Calculated properties

At the rSCAN level, a two-dimensional crystal of ordered NbS₁.₅Se₀.₅ (remark: doubtful) shows a work function φ of 6.17 eV.